Calculated properties

## Ti2HgIBr3 (space group Cm, no. 8)
r2SCAN results
energy of formation: -1.10 eV/atom

## Zn2PBr (space group I-42d, no. 122)
PBEsol results
energy of formation: -0.47 eV/atom

## SrCaMgN6C6O6 (space group R3)
r2SCAN results
energy of formation: -1.32 eV/atom

## Ba3SiS4O (space group R3m, no. 160)
r2SCAN results
energy of formation: -2.19 eV/atom

## Cu2Al2SSe3 (space group C2, no. 5)
PET-OMAD-S+D3(BJ) (machine-learned potential) results
energy of formation: -0.61 eV/atom

## Hf3ZrGe4 (space group Cm, no. 8)
PBEsol results
energy of formation: -0.76 eV/atom

## La2AgCu (space group P4/mmm, no. 123)
r2SCAN results
energy of formation: -0.19 eV/atom

## AlLa2Y (space group P4/mmm, no. 123)
OFR2 results
energy of formation: -0.08 eV/atom

## Fr2Li2Hg2TeSe3 (space group C2, no. 5)
vdW-DF-cx results
remark: doubtful: it includes the strain energy of another functional's geometry
energy of formation: -0.86 eV/atom

## Ti4AuSiC2 (space group P-6m2, no. 187)
r2SCAN+SOC results
energy of formation: -0.85 eV/atom

## YScAgIn (space group F-43m, no. 216)
TPSS results
energy of formation: -0.40 eV/atom

## tetragonal yttrium niobate
SevenNet-l3i5 (machine-learned potential) results
energy of formation: -3.09 eV/atom

## BaSc2Te4 (space group Cccm, no. 66)
PBEsol results
energy of formation: -1.20 eV/atom

## CsIrSe2 (space group P63/mmc, no. 194)
PBEsol results
energy of formation: -0.62 eV/atom

## YScSb (space group P4/nmm)
vdW-DF-cx results
energy of formation: -0.94 eV/atom

## Zr2MgIn (space group Pmmm, no. 47)
PET-OMAD-S (machine-learned potential) results
energy of formation: -0.19 eV/atom

## Au2SiSe3 (space group Cc, no. 9)
AM05 results
energy of formation: -0.07 eV/atom

## MgLuAu2Zn2 (space group P-3m1, no. 164)
r2SCAN results
energy of formation: -0.57 eV/atom

## NaAuF6 (space group R-3, no. 148)
PBEsol results
energy of formation: -1.46 eV/atom

## SrAl2As2 (space group P63/mmc, no. 194)
PBEsol results
energy of formation: -0.65 eV/atom

## Y6LuScO2 (space group Fm-3m)
PBEsol results
energy of formation: -1.17 eV/atom

## CaBeSbH (space group P3m1, no. 156)
HSE06 results
remark: doubtful: it includes the strain energy of another functional's geometry
energy of formation: -0.63 eV/atom

## Ca4ClF3At4 (space group I-42m)
r2SCAN+D3(BJ)-ATM results
energy of formation: -2.83 eV/atom

## MgPt2In (space group Pmm2, no. 25)
PET-OMat-S (machine-learned potential) results
energy of formation: -0.64 eV/atom

## Pt4Al3GaGe4 (space group P-43m)
r2SCAN+SOC results
energy of formation: -0.62 eV/atom

## Cu3Mn (space group R-3m, no. 166)
vdW-DF-C09 results
remark: not the ground state; doubtful: it includes the strain energy of another functional's geometry
energy of formation: 0.22 eV/atom

## RhAu3 (space group Pm-3m)
SCAN+rVV10 results
energy of formation: 0.14 eV/atom

## Ta2VC3 (space group P-3m1, no. 164)
WC results
energy of formation: -0.58 eV/atom

## CsKPtH2 (space group R3m, no. 160)
PBEsol results
energy of formation: -0.29 eV/atom

## CsMgAgO2 (space group Cmme)
optPBE-vdW results
energy of formation: -1.65 eV/atom

## Ag2ZnSiSeS3 (space group P1)
PBEsol results
energy of formation: -0.47 eV/atom

## inverse Heusler Ti2CoAl
WC results
energy of formation: -0.28 eV/atom